CrSnO4 in I-4m2, (100) surface, 5.7 Å film by BEEF-vdW → work function 5.41 eV
Co$_2$Pd$_3$Ni$_2$ in R3m, #160, (11$\bar{2}$0) surface, slab thickness = 5.2 Å by DFT-PBEsol → work function 4.71 eV